{"compound": "bixbyite In2O3", "system": "complex formed by a Mo-on-In substitution and an O self-interstitial, charge 0, spin 1/2, on the In site with 6 O at a mean 2.19 Å, about C1 symmetry", "method": "r2SCAN on HSE06 geometries", "total indium spin population [electrons]": 0.05, "total molybdenum spin population [electrons]": 0.81, "total oxygen spin population [electrons]": 0.14}
{"compound": "rutile SnO2", "space_group": "P42/mnm", "system": "In on Sn's site next to Sb on Sn's site, charge +1, spin 1/2, about Cs symmetry", "method": "DD-PBE0 on HSE06 geometries", "total indium spin population [electrons]": 0.00, "total oxygen spin population [electrons]": 1.02, "total antimony spin population [electrons]": 0.00, "total tin spin population [electrons]": -0.01}
{"compound": "InP", "system": "In on the P site, charge +1, spin 3/2, about Td symmetry", "method": "r2SCAN on HSE06 geometries", "total indium spin population [electrons]": 1.89, "total phosphorus spin population [electrons]": 1.11}